Calculated properties

Crystal, Space group, System, Theory, Remark, Result
CdZnO2, Pmm2, "neutral Zn vacancy, under +1% of biaxial strain in the (100) plane (on the ordered crystal's own axes), 32-atom cell", PBEsol, "doubtful: the moment doesn't fit the electron count, so bands are partly filled on this k-mesh", calculated highest occupied to lowest unoccupied eigenvalue gap 0.000 eV
SnSi4CGe4, "Cm, #8", "neutral Ge vacancy (site 4 of 4), cell size N_atoms = 30", r2SCAN+rVV10, -, average DOS within approximately ±0.4 eV of the Fermi level 0.244 states/eV per atom